Simulation summary

Crystal & Symmetry & System & Functional & Remark & Result \\
\hline
trigonal Y$_{3}$PTe$_{2}$ (10-10) surface & P-3m1 & 10.7 Å film & PBEsol & - & DOS within ~0.2 eV of E$_{F}$ 0.594 states/eV per atom \\
La3AuZn2 & P4/mmm & (110) surface, 10.5 Å film & PBEsol & - & DOS within ~0.2 eV of E$_{F}$ 0.941 states/eV per atom \\
rhombohedral Fe$_{5}$Pt (11-20) surface & R-3m & 3.9 Å film & EAM (force field) & not the ground state & specific surface energy 1.03 J m⁻² \\
tetragonal InAg$_{3}$Ga$_{4}$S$_{8}$ & P4/m & - & PBEsol & - & R(589 nm) 31.54 %; real refractive index (589 nm) 3.451; extinction coefficient k at 589 nm 0.595; real refractive index (193 nm) 1.983; extinction coefficient k at 193 nm 1.943 \\
orthorhombic Hf$_{2}$Zr$_{4}$CN$_{5}$ & Pmmm & neutral antisite C on the N sublattice (C$_\text{N}$) (site 2 of 3), 48-atom cell, from the pure elements & r²SCAN+SOC & - & defect formation energy 1.44 eV \\
PtNiSb4 & P2/m & (110) surface, 6.3 Å film & WC & - & E$_{vac}$ − E$_{VBM}$ 4.59 eV \\
tetragonal PbB$_{2}$Se$_{4}$ (100) surface & I422 & 3.7 Å film & GW (G0W0 from r²SCAN) & - & calculated direct gap E$_{g}$,dir 1.998 eV \\
monoclinic Sr$_{2}$Pd$_{3}$AuSnGe$_{3}$ & Cm & - & PET-OMAD-S (machine-learned potential) & - & volume 20.5 Å^3/atom \\
monoclinic Ta$_{3}$Nb$_{2}$W$_{5}$ & P2/m & neutral antisite Nb on the W sublattice (Nb$_\text{W}$) (next to 2 Nb, 2 Ta and 4 W), 40-atom cell, from the pure elements & OFR2 & doubtful: it includes the strain energy of another functional's geometry & defect formation energy 0.10 eV \\
NbSn2S6 & C2/m & - & rVV10 & - & formation energy per atom -0.67 eV/atom \\
cubic Au$_{3}$Cu & Pm-3m & vanadium dopant on an Au site, 1 in 24 & HSE06 & - & DOS within ~0.4 eV of E$_{F}$ 0.248 states/eV per atom; spin polarization near the Fermi level 0.05 %; maximum local spin moment 2.596 μB \\
tetragonal BaCaZn (110) surface & P4/nmm & 8.1 Å film & r2SCAN & - & ⟨d$_{NN}$⟩ 3.202 Å; slab thickness between the outermost nuclei 6.121 Å; minimum interatomic distance 2.979 Å \\
Ba3Fe2SnO9 & P-3m1 & - & HSE06 & - & volume 12.9 Å^3/atom \\
MgN6 & Fddd & - & r2SCAN & doubtful & direction-averaged hole mass m$_{h}$ (harmonic mean) 3.294 m_e \\
HfTa2WSi2 & Fmm2 & - & r²SCAN+D3(BJ)-ATM & - & volume 16.0 Å^3/atom \\
NbSiSe & P4/nmm & - & r²SCAN+D3(BJ) & - & DOS within ~0.4 eV of E$_{F}$ 0.398 states/eV per atom \\
monoclinic AlGa$_{3}$Se$_{6}$ & Cm & - & PBEsol+D3(BJ) & - & m$_{e}$* 0.22 m_e \\
hexagonal Rb$_{2}$KAs & P6$_{3}$/mmc & neutral H at an interstitial site (H$_\text{i}$), 32-atom cell, from the pure elements & HSE06 & doubtful: it includes the strain energy of another functional's geometry & defect formation energy 0.69 eV \\
monoclinic CoCuF$_{6}$ & C2/m & Cd dopant on a Cu site (Cd$_\text{Cu}$), 1 in 4 & BEEF-vdW & doubtful & maximum local spin moment 2.982 μB \\
VSiC2 & P3m1 & Bi substituting for Si (site 2 of 3), 1 in 12 & vdW-DF-cx & doubtful: it includes the strain energy of another functional's geometry & ΔE$_{sub}$ 3.76 eV \\
orthorhombic RbNbS$_{3}$ (010) surface & Cmc2$_{1}$ & 18.2 Å film & r2SCAN & - & work function φ 4.67 eV \\
hexagonal Ta$_{4}$GaAlC$_{2}$ & P-6m2 & N dopant on a C site (N$_\text{C}$), 1 in 8 & SOGGA & doubtful: it includes the strain energy of another functional's geometry & ΔE$_{sub}$ -0.67 eV \\
Ag6ZnGa & P4/mmm & - & HSE12 & - & DOS within ~0.4 eV of E$_{F}$ 0.234 states/eV per atom \\
ZrNi2Ge3 & I4/mmm & Si substituting for Ge (7-fold site), 1 in 12 & r2SCAN & - & a-axis lattice constant 3.903 Å; lattice parameter c 23.89 Å; mean distance between the dopant and its 7 nearest neighbours 2.556 Å; volume change per atom -0.825 % \\
orthorhombic Ru$_{3}$Ir (100) surface & Imm2 & 5.4 Å film & r2SCAN & - & work function φ 4.63 eV \\
Y2PtAl & P4/mmm & (110) surface, 12.5 Å film & r2SCAN & - & ⟨d$_{NN}$⟩ 2.965 Å; slab thickness between the outermost nuclei 10.28 Å; minimum interatomic distance 2.820 Å \\
tetragonal Ti$_{2}$VSi$_{2}$ (100) surface & P4/mbm & 9.6 Å film & vdW-DF2 & - & DOS within ~0.2 eV of E$_{F}$ 0.923 states/eV per atom; spin polarization near the Fermi level -3.32 %; maximum local spin moment 0.641 μB \\
rock-salt SrO & - & Rb dopant on a Sr site (Rb$_\text{Sr}$), 1 in 16 & vdW-DF-cx & doubtful: it includes the strain energy of another functional's geometry & ΔE$_{sub}$ 4.73 eV \\
tetragonal Sr$_{2}$IrN$_{2}$ (001) surface & I4/mmm & 18.6 Å film & HSEsol & - & DOS within ~0.2 eV of E$_{F}$ 0.587 states/eV per atom \\
orthorhombic Sr$_{3}$Al$_{2}$Si$_{2}$ (010) surface & Immm & 4.8 Å film & HSE06 & - & DOS within ~0.2 eV of E$_{F}$ 0.824 states/eV per atom \\
monoclinic Hf$_{2}$Ni$_{2}$BiSb & C2/m & - & HSE06+D3(BJ) & - & calculated VBM–CBM gap 0.00 eV \\
rhombohedral Al$_{4}$Zr$_{2}$C$_{5}$ & R-3m & P dopant on a C site (P$_\text{C}$) (next to 5 Al), 20% P & r2SCAN & - & a-axis lattice constant 3.412 Å; lattice parameter c 43.43 Å; mean distance between the dopant and its 5 nearest neighbours 2.478 Å; volume change per atom 10.39 % \\